formula, case, method, remark, result
GeH4 adsorbed on freestanding monolayer h-BN, "undissociated, 0.74 molecules/nm²", ωB97M-V//r2SCAN+rVV10, not checked against measurements, binding energy to the surface (negative if bound) -0.24 eV
a-InGaZnO (In:Ga:Zn = 2:3:1), "Zn atom (bonded to 4 O at 1.90 to 2.15 Å), quenched, defect-free, sample ID 8", HSE06 on r2SCAN geometries, such values missed their lab check; a learned potential made the glass, ⁶⁷Zn NMR quadrupolar coupling parameter C_Q 31.7 MHz